## tetragonal Ca4Mg [I4/m, tetragonal]
r²SCAN+D3(BJ)-ATM results
density of states N(E) averaged over approximately E_F ± 0.4 eV: 1.040 states/eV per atom

## cubic TiVRhGa (110) surface [F-43m, cubic], 4.3 Å thick film
PBEsol+DMFT results
largest long-lived d-shell local moment in the paramagnetic state: 2.782 Bohr magnetons
largest instantaneous d-shell magnetic moment: 3.111 Bohr magnetons

## hexagonal Zr5CSb3 [P6_3/mcm, hexagonal], neutral O in an interstitial position, 36 atoms per supercell
rMS-RPBEl results
density of states N(E) averaged over approximately E_F ± 0.4 eV: 0.495 states/eV per atom

## monoclinic MgFeF4 [C2/c, monoclinic], substitutional Cl impurity at the F site (next to 1 Fe and 2 Mg), 1/16 substitution
DFT (PBEsol) results
total spin moment per cell: 16 Bohr magnetons
maximum local spin moment: 3.496 Bohr magnetons

## monoclinic In6GaP5As2 [Cm, monoclinic]
DFT (r2SCAN) results
cell parameter a: 7.224 angstrom
b: 4.171 angstrom
lattice constant c: 24.02 angstrom

## WIr8 [I4/mmm]
vdW-DF3-opt1 results
density of states N(E) averaged over approximately E_F ± 0.2 eV: 0.749 states/eV per atom

## tetragonal Ba3Lu2O6 (101) surface [I4/mmm, tetragonal], 8.4 Å thick film
EV93 results
calculated energy band gap: 2.18 eV

## Na2HgF4 [C2/m], (010) surface, 5.1 Å film
DFT (PBEsol) results
electron affinity (EA): 3.79 eV

## tetragonal WIr2In [P4/mmm, tetragonal]
hybrid DFT (HSE06) results
density of states N(E) averaged over approximately E_F ± 0.2 eV: 0.361 states/eV per atom
average Fermi velocity: 8.280 10⁵ m/s

## monoclinic Ba6Ag5Ga [C2/m, monoclinic], neutral vacancy on the Ba sublattice (14-fold site), 24 atoms per supercell
hybrid DFT (HSE06) results
remark: doubtful: the cell, or its vacuum, may be too small for this result
density of states N(E) averaged over approximately E_F ± 0.4 eV: 0.628 states/eV per atom

## tetragonal Ba2VS4 [I4/mmm, tetragonal], substitutional Nb impurity at the vanadium site, 1/5 substitution
hybrid DFT (HSE06) results
total spin moment per cell: 5 Bohr magnetons
maximum local spin moment: 1.264 Bohr magnetons

## tetragonal Cd4MnSe4Te [I-4, tetragonal], substitutional As impurity at the Te site, 1/4 substitution
hybrid DFT (HSE06) results
calculated largest energy gap near the Fermi level: 1.141 eV
total spin moment per cell: 19 Bohr magnetons
maximum local spin moment: 4.453 Bohr magnetons

## Sc8CoAu5Cu2 [I4/mmm]
DFT (r2SCAN) results
density of states N(E) averaged over approximately E_F ± 0.4 eV: 0.663 states/eV per atom
degree of spin polarisation around E_F: -1.82 %

## triclinic CuS2C2O6F6 [P-1, triclinic], 2D slab, 2L
DFT (LDA) results
remark: doubtful
vacuum work function: 6.66 eV

## monoclinic Zn8S3Te5 [Pm, monoclinic], substitutional Cu impurity at the Zn site (site 6 of 8), 1/16 substitution
PET-MAD-S 1.6 (machine-learned potential) results
substitution energy E_sub: 1.12 eV

## tetragonal Sr3Ca4 (101) surface [I4/mmm, tetragonal], 9.0 Å thick film
SCAN+rVV10 results
density of states N(E) averaged over approximately E_F ± 0.2 eV: 1.411 states/eV per atom